Within AM05, TiIrBi intermetallic (F-43m) is found to have a me* of 0.16 m_e. Pb3S2Se (C2/c) was studied in HSE06 hybrid DFT (remark: doubtful), where its me* equals 0.16 m_e. Within DFT-LDA, ordered MgSe0.5Te0.5 (P4/mmm) is found to have a me* of 0.23 m_e. Cs2KNaOAt2 (Immm) was studied in DFT (PBEsol), where its me* equals 0.28 m_e. Within BEEF-vdW, AsSb3Se3Te3 (Pm) is found to have a me* of 0.16 m_e. LaSi2TaO8 (I-4) was studied in r2SCAN meta-GGA (remark: doubtful), where its me* equals 3.99 m_e. Cs2KNaOI2 (Immm) was studied in r2SCAN meta-GGA, where its me* equals 0.38 m_e. Within BEEF-vdW, the rubidium silver fluoride RbAgF2 (R-3m) is found to have a me* of 0.96 m_e. Within WC, the scandium palladium arsenide ScPdAs (F-43m) is found to have a me* of 0.58 m_e. the cesium palladium selenide Cs2PdSe2 (Immm) was studied in SCAN, where its me* equals 1.00 m_e. ordered LiZn0.5Cd0.5InSe3 (P1) was studied in r2SCAN+D3(BJ)-ATM, where its me* equals 0.18 m_e. Sc2InAlN4 (Cm) was studied in r2SCAN meta-GGA, where its me* equals 0.53 m_e. Rb4HCl3 (Cmmm) was studied in r2SCAN meta-GGA (remark: doubtful), where its me* equals 0.93 m_e. Within DFT (PBEsol), ordered Sc0.625In0.375N (R-3m) is found to have a me* of 0.59 m_e. Within r2SCAN+rVV10+SOC, CsHF2 (R-3m) is found to have a me* of 0.58 m_e. Within mBJ, ordered Cd0.5Zn0.5S0.75Se0.25 (Amm2) is found to have a me* of 0.24 m_e.